Calculated properties

| Formula | System | Method | Remark | Result |
|---|---|---|---|---|
| amorphous InGaZnO4 | Ga atom (bonded to 4 O; 3.82 Å from the defect) at an O vacancy holding one H (charge +1; as H on metal; the missing O was bonded to 3 In and 1 Ga; nearest metals In at 2.1 Å, In at 2.2 Å, Ga at 2.3 Å, In at 2.3 Å and Ga at 3.3 Å) | HSE06 on r2SCAN geometries | such values missed their lab check; a learned potential made the glass | quadrupole coupling C_Q of ⁷¹Ga 26.0 MHz |
| OH-terminated amorphous SiO2 (4.1 OH nm⁻²) | band of the antisymmetric Si-O stretch of O bonded to two Si (one mode per cell) at the reacting site after the step O-SiHCl2* + H2O → O-SiHCl(OH)* + HCl (earlier: SiHCl3 binds at O-H and loses Cl as HCl), 1.5 nm² supercell | r2SCAN+rVV10 | not checked against measurements; one small patch, and a learned potential made the glass; the product may have lower forms | infrared intensity (per cell, field normal to the surface) 220 km/mol |